According to PBEsol, Hg4SrZn3O8 (R-3m) has a volume of 14.7 Å^3/atom. At the PBEsol level, LaIn6 (P4/nbm) shows a volume of 26.1 Å^3/atom. At the LDA level, Ge2Sb2Se5 (Cm) shows a volume of 24.6 Å^3/atom. According to MACE-MPA-0 (machine-learned potential), NiAgSe3 (C2/m) has a volume of 20.5 Å^3/atom. According to PET-OMAD-S (machine-learned potential), Mg3Y3Pt2Al (P-62m) has a volume of 21.5 Å^3/atom. According to PBEsol, RhCu8 (I4/mmm) has a volume of 11.6 Å^3/atom. At the PBEsol level, In5PAsSb3 (Imm2) shows a volume of 31.3 Å^3/atom. At the r2SCAN level, Ba3PbO5 (P-43m) shows a volume of 21.3 Å^3/atom. According to PBEsol, TiRh2Ni (P4/mmm) has a volume of 12.9 Å^3/atom. At the PET-OMAD-S (machine-learned potential) level, Ca2PdAl3 (P63/mmc) shows a volume of 19.7 Å^3/atom. According to r2SCAN+D3(BJ)-ATM, CdPSe2S (C2/m) has a volume of 24.2 Å^3/atom. According to PET-OMAD-S (machine-learned potential), La8Ga6AlTl (Fmm2) has a volume of 27.5 Å^3/atom. According to EAM (force field), W2CoPt5 (Amm2) has a volume of 15.4 Å^3/atom. At the PET-OMat-S (machine-learned potential) level, CaFe2Si2 (Fmmm) shows a volume of 15.4 Å^3/atom. At the PBEsol level, BaSr3Sb4O14 (Amm2) shows a volume of 14.4 Å^3/atom. At the r2SCAN level, PdNi5Te3Se5 (Cm) shows a volume of 19.6 Å^3/atom. According to PBE0, CuAgAl2Te4 (I-4) has a volume of 29.1 Å^3/atom. At the PBEsol level, Ag2Pt2AlGa (Pm) shows a volume of 15.3 Å^3/atom. According to PET-OMat-S (machine-learned potential), Co4Ge6SnSi (Cm) has a volume of 15.0 Å^3/atom. At the PBEsol level, Ba2Sr2PdAu3 (Pmm2) shows a volume of 29.6 Å^3/atom. At the r2SCAN level, MgNbRuNi (F-43m) shows a volume of 14.6 Å^3/atom. According to PET-OMat-S (machine-learned potential), Ag2GeS2Se (Cmc21) has a volume of 24.2 Å^3/atom. At the r2SCAN level, TaNbN2 (P-62m) shows a volume of 10.8 Å^3/atom. At the PBEsol level, YCuP (I41md) shows a volume of 17.0 Å^3/atom. At the r2SCAN level, Zn2HfO4 (C2/m) shows a volume of 12.7 Å^3/atom. According to rigid-ion Morse (force field), Sr2ZnO3 (C2/c) has a volume of 15.3 Å^3/atom. According to PET-OMAD-S (machine-learned potential), Au6Sn2Bi3Sb (Amm2) has a volume of 23.9 Å^3/atom. According to PET-OMAD-S (machine-learned potential), SrAs2S6 (P-31m) has a volume of 23.1 Å^3/atom. According to PBEsol, Fe6SiSn2 (P-62m) has a volume of 13.4 Å^3/atom. According to r2SCAN+D3(BJ), BiSbSSe2 (P2/m) has a volume of 27.1 Å^3/atom. According to PET-OMat-S (machine-learned potential), SrCaPtLi (Cm) has a volume of 30.3 Å^3/atom. At the LDA level, LiAlSe2 (I-42d) shows a volume of 22.2 Å^3/atom.